First-principles data

Q: What does B3LYP give for Sc4AlInN6 (space group Cm) (remark: doubtful: it includes the strain energy of another functional's geometry)?
A: The mixing energy relative to Sc2InN3 and Sc2AlN3 in the C2/m structure is 1.281 meV per atom.